Calculated properties

PBEsol on HSE06 geometries run on wurtzite AlN, Ca_Al-Ca_Al complex, charge -1, spin 1/2, about Cs symmetry, nucleus: Ca with 4 N at 2.18 to 2.24 Å, part of the defect, 2.21 Å from the atom with the most spin finished: calcium-43 NQCC = -3.24 MHz, spin density integrated over the atom's Voronoi cell = 0.037 electrons
DFT-r2SCAN run on amorphous indium zinc oxide with an atomic In:Zn ratio of 5:1, O atom (bonded to 3 In and 1 Zn; 3.86 Å from the defect) at an O vacancy (charge +2; the missing O was bonded to 3 In; nearest metals In at 1.9 Å, In at 2.0 Å, In at 2.2 Å, In at 3.7 Å and In at 3.9 Å) (remark: such values missed their lab check; a learned potential made the glass) finished: ¹⁷O quadrupole coupling constant (C_Q) = -3.07 MHz, η (EFG) = 0.53
r²SCAN + transition-state theory run on H at an interstitial site in low-density amorphous InGaZnO4, ρ = 5.24 g cm⁻³, 168-atom sample no. 5 (remark: a learned potential made the glass; the activation energy is too high, to judge by measurements) finished: log10 of the diffusion prefactor in cm²/s (charge +1, 100 to 400 °C) = -1.8
DFT-HSE06 run on monoclinic HfO2 (P21/c), Lu on Hf's site next to Y on Hf's site, charge -1, spin 1/2, about C1 symmetry, nucleus: Hf with 7 O at 2.04 to 2.26 Å, 3.91 Å from the atom with the most spin (remark: this charge is never the stable one) finished: spin density integrated over the atom's Voronoi cell = -0.001 electrons, d-projected spin magnetization within the atom's PAW sphere = -0.001 electrons
PBEsol on HSE06 geometries run on 4H-SiC (P63mc), Mg on Si's site next to Mg on Si's site, 4H polytype, charge -1, spin 3/2, on the hexagonal site of Si and the quasi-cubic site of Si, about C1 symmetry, nucleus: Si with 4 C at 1.81 to 1.89 Å, 3.89 Å from the atom with the most spin (remark: the isotropic part lacks core polarization) finished: Fermi-contact hyperfine coupling a for silicon-29 = 6.85 MHz, b(²⁹Si) (A∥ = a + 2b) = -0.41 MHz
r²SCAN+rVV10 run on β-phase Si3N4 (0001) surface with areal densities of 6.0 NH2/nm² and 6.0 NH/nm², band of the Si-N stretch of NH2 bonded to Si (3 modes per cell) at the reacting site before the step N-H* + HfCp(NMe2)3 → N-Hf(C5H5)(NMe2)2* + HNMe2, 1.5 nm² cell finished: mean length of the bonds involved in the stretch = 1.728 Å, Cartesian interatomic force constant along the bond = 20.2 eV/Å²
RPBE on rescaled r²SCAN geometries run on TaP (I4_1md), free-standing (001) nanofilm (thickness 1.14 nm), 8 atomic layers, unlike faces with the top one Ta-terminated, with 9 Cl atoms/nm² adsorbed in an ordered layer on the top face (remark: not checked against measurements) finished: chlorine adsorption energy ΔE_ads per adatom (referenced to ½ Cl2, negative if favorable, without zero-point correction) = -3.07 eV
harmonic transition-state theory on RPBE//rev-vdW-DF2 run on CH2CH(ads) → C2H2(ads) + H(ads) on the Ir(100) surface finished: 200 °C forward rate constant, log10(k/s⁻¹) = 10.6, 300 °C forward rate constant, log10(k/s⁻¹) = 11.1, 400 °C forward rate constant, log10(k/s⁻¹) = 11.4, log10(k_rev/s⁻¹) at 300 °C, per site at unit coverages = 4.3
r²SCAN+rVV10 run on free-standing (001) slab of polar orthorhombic (Pca21) Hf0.5Zr0.5O2 with 6 cation layers, polar axis c, Hf and Zr in alternate planes, 1×2 cell, with 2 × (OH⁻ added on the positive face and H⁺ added on the negative face), doped with 2 Dy for Hf and 1 O vacancy per 53 Å² cell, dopants in the outermost cation layer at the polarization's positive face (remark: not checked against measurements; includes a lasting rearrangement of the host) finished: ΔE_sol per Dy, C-type Dy2O3 → m-HfO2 = -0.287 eV per Dy
rev-vdW-DF2 run on hydroxylated α-Al2O3(0001) surface with 15.3 bridging OH groups per nm², band of the skeletal bend at CH bonded to two C and Ru (mixed with the antisymmetric Ru-C stretch of CH bonded to two C and Ru; 2 modes per cell) at the reacting site after the step O-H* + RuCp2 → O-Ru(C5H5)* + CpH, 1.4 nm² cell (remark: such values missed their lab check in r2SCAN+rVV10; the product may have lower forms) finished: mean harmonic wavenumber weighted by IR intensity = 557 cm⁻¹
r²SCAN+rVV10//rev-vdW-DF2 run on adsorbed SiH3Cl on the Si-terminated CoSi2(111) slab with a preadsorbed iPr-amd coverage of 1.3 nm⁻², 1.49 nm² cell, iPr-amd: N,N'-diisopropylacetamidinate (remark: the same calculation in rev-vdW-DF2 missed its lab check on clean surfaces; the clean surface's cell may differ in width) finished: E_ads − E_ads(clean surface), positive if weaker = -0.10 eV
LC-ωPBE-D3(BJ)/SMD//B3LYP-D4 run on the aqueous cleavage of the Si-H bond of Si(SiH3)2(OH)-H (a cluster model of silicon) by water (helped by NH3), 3 further explicit waters, etchant at 1 mol/L, associative path (remark: this method missed its lab check; no saddle was found, so a constrained structure stands in for it) finished: free energy of the second transition state (Si–H bond breaking) relative to the isolated reactants at 25 °C = 73.2 kJ mol⁻¹